Calculated properties

diamond cubic Si, C-Pt pair (C_{Si}–Pt_{Si}), spin state with total moment 0 μB for defect charge 0 and 1 μB for defect charge -1 by r²SCAN (remark: such values missed their lab check) => spectral width of the emission at T = 0 K (h⁺ capture, initial q = -1) 0.10 eV
monoclinic HfO₂ (space group P2₁/c), W-vacancy pair (W_{Hf}–Vac_{O}), 4-coordinate O site, mean O–Hf bond length 2.20 Å, spin-only moments 1 μB (charge +1) and 2 μB (charge 0) by HSE06 (remark: such values missed their lab check) => emission FWHM at 0 K for electron capture in charge state +1 0.49 eV
β-Si₃N₄, P-vacancy pair (P_{Si}–Vac_{N}), 3-coordinate N site, mean N–Si bond length 1.74 Å, spin-only moments 0 μB (charge -2) and 1 μB (charge -3) by HSE06 (remark: it has rearranged away from the named sites; such values missed their lab check) => spectral width of the emission at T = 0 K (h⁺ capture, initial q = -3) 0.45 eV
wurtzite AlN, Al-site P, spin state with total moment 0 μB for defect charge 0 and 1 μB for defect charge -1 by HISS (remark: one charge is never the lowest (negative U); such values missed their lab check) => spectral width of the emission at T = 0 K (h⁺ capture, initial q = -1) 0.59 eV
4H-SiC (space group P63mc), F on C's site next to a vacancy of C, on the hexagonal site of C and the quasi-cubic site of C, net spin 0 μB at charge +1 and 1 μB at charge 0, in a metastable form at charge 0 by r²SCAN (remark: it has rearranged away from the named sites; such values missed their lab check) => spectral width of the emission at T = 0 K (h⁺ capture, initial q = 0) 0.38 eV
corundum (Al₂O₃), interstitial Fe, net magnetization 0 μB (q = +2), 1 μB (q = +1), metastable geometry for q = +1 by DD-r2SCAN (remark: the spin is unsure; a lower electronic state was found; such values missed their lab check) => emission FWHM at 0 K for electron capture in charge state +2 0.91 eV, spectral width of the emission at T = 0 K (h⁺ capture, initial q = +1) 0.88 eV